Calculated properties

a regular O atom near the interface of amorphous SiO2 on rutile SnO2(101), 0.3 Å into the rutile SnO2 from interface 1, total charge +1, reaction: O-H → H on another O, sought towards the channel's middle by r2SCAN + harmonic transition-state theory (remark: one path at one site in one model; only H's modes are counted; no tunnelling; not checked against measurements) → factor by which the reverse reaction is faster with hydrogen than with deuterium at 125 °C 3.6, factor by which the reverse reaction is faster with hydrogen than with deuterium at 400 °C 2.3
the reaction H2* → 2 H* on Si-terminated CoSi2(111) precovered with 10.8 H per nm², 1.12 nm² cell by harmonic transition-state theory on RPBE//rev-vdW-DF2 → log10 of the forward rate constant in s⁻¹ at 200 °C -0.7, log10 of the forward rate constant in s⁻¹ at 300 °C 1.1, log10 of the forward rate constant in s⁻¹ at 400 °C 2.4, lg(k_rev/s⁻¹) at 300 °C, site-normalised, unit coverages 1.2, log10(reaction probability per collision from the gas) at 300 °C, site blocking by the layer ignored -11.3